First-principles data

## C diffusion along the Σ3 (112)[1-10] symmetric tilt grain boundary in bcc Mo
DFT-r2SCAN results
remark: this method missed its lab check
migration barrier of the interstitial C (along [1-10]): 2.00 eV
migration barrier of the interstitial C (along [11-1]): 2.21 eV

## pyrrole adsorbed on dried amorphous SiO2, with strained, exposed Si and 1.4 free OH per nm², coverage 0.69 per nm², intact
rev-vdW-DF2//r²SCAN+rVV10 results
remark: the same calculation in r2SCAN+rVV10 missed its lab check; one small patch, and a learned potential made the glass; the surface is metastable, as it has a lower form
adsorption energy (negative if bound): -0.84 eV